Computed values

Formula & System & Theory & Remark & Switching barrier [meV per formula unit] \\
\hline
(Ca, Ti)-codoped w-GaN with Ca on 8.33% and Ti on 8.33% of cation sites & stress-free, one quasi-random Ga40Ca4Ti4N48 cell, lowest unconstrained path found for polarization reversal in 48 formula units & HSE06 on r2SCAN+rVV10 geometries & not checked against measurements & 83.6 \\